Computed values

crystal; symmetry; theory; remark; maximum zone-center phonon frequency (no LO-TO splitting) [1/cm]
lead copper gold oxide (Pb2CuAuO4); P4/mmm, no. 123; DFT (r2SCAN); without LO-TO splitting; 669